DFT results

TiPtAu (space group P4/nmm), (101) surface, 9.3 Å film; DFT (r2SCAN); specific surface energy 2.2 J/m^2
Sc2W2C3 (scandium tungsten carbide) (space group C2/m), (001) face, film thickness 10.3 Å; MACE-MPA-0 (machine-learned potential); specific surface energy 2.0 J/m^2
VW3 intermetallic (space group Fm-3m), (110) face, film thickness 4.4 Å; DFT (PBEsol); specific surface energy 3.4 J/m^2
SrAg5Se4 (space group Immm), (100) surface, 4.2 Å film; DFT (PBEsol); specific surface energy 0.3 J/m^2
Y6RhZn5 intermetallic (space group Cmmm), (010) face, film thickness 14.8 Å; DFT (r2SCAN); specific surface energy 1.2 J/m^2
YSeO3F (space group P21/c), (001) surface, 3.5 Å film; SevenNet-0+D3(BJ) (machine-learned potential); specific surface energy 0.5 J/m^2
Ca4Mg intermetallic (space group I4/m), (110) face, film thickness 6.8 Å; DFT (r2SCAN); specific surface energy 0.5 J/m^2
LaZrPd2Sb2 (space group P-3m1), (10-10) surface, 7.9 Å film; hybrid DFT (HSE06) (remark: doubtful: it includes the strain energy of another functional's geometry); specific surface energy 1.2 J/m^2